Computed values

MACE-MPA-0 (machine-learned potential) gives Pt₃PdBi₈ in R3̄ a volume of 27 Å³/atom.
DFT-PBEsol predicts that WCrN2 in R3 has a volume of 9 Å³/atom.